We ran PBE0-D3(BJ)//ωB97X-D3(BJ) on the gas-phase dissociative ionization e⁻ + Ti(MeCp)F3 → Ti(MeCp)F2⁺ + F + 2 e⁻ (remark: not checked against measurements) and found that its thermodynamic energy threshold E$_{thr}$ at 0 K is 12.76 eV.
We ran HSE06 on substitutional Mn on the Al site (Mn$_{\mathrm{Al}}$) in α-Al$_{2}$O$_{3}$ [No. 167] (ground-state structure at each charge state q) (remark: the supercell may bias an open shell's anisotropy; not checked against measurements) and found that its lowest diagonal component of the elastic dipole tensor in its principal axes, for charge state -1 and a Fermi level at the valence band edge (positive if it swells the crystal) is 5.8 eV, its P$_{2}$ (principal elastic dipole components ordered P$_{1}$ ≤ P$_{2}$ ≤ P$_{3}$, positive = expansive), q = -1, E$_{F}$ = E$_{VBM}$ is 17.3 eV and its largest principal elastic dipole component, q = -1, Fermi level referenced to and set at the VBM (positive sign for lattice dilation) is 17.3 eV.
When an adlayer of atomic Ti on N/Ti-terminated TiN(100) (1.07 nm² cell) is calculated with rev-vdW-DF2 (remark: lies above a mixture of thinner and denser layers in rev-vdW-DF2), the work function at a coverage of 3.7 per nm² is 3.29 eV, the layer-averaged Bader charge of the adsorbates at a surface density of 3.7 nm⁻² is 0.32 e, the work function at a coverage of 5.6 per nm² is 3.48 eV, the layer-averaged Bader charge of the adsorbates at a surface density of 5.6 nm⁻² is 0.33 e, the work function at a coverage of 9.3 per nm² is 3.81 eV and the layer-averaged Bader charge of the adsorbates at a surface density of 9.3 nm⁻² is 0.36 e.
We ran r2SCAN+rVV10 on a 0°-twist heterobilayer with HfSe$_{2}$ above GaSe shifted laterally from AbbA BcA to AbbA CaB stacking (stacking listed bottom to top, anions in uppercase, layers strained to a common in-plane lattice constant) (remark: not checked against measurements) and found that its sliding barrier (out of AbbA BcA stacking) is 19.89 meV per unit cell, its sliding barrier per area (out of AbbA BcA stacking) is 1.633 meV/Å² and its sliding barrier (out of AbbA CaB stacking) is 7.76 meV per unit cell.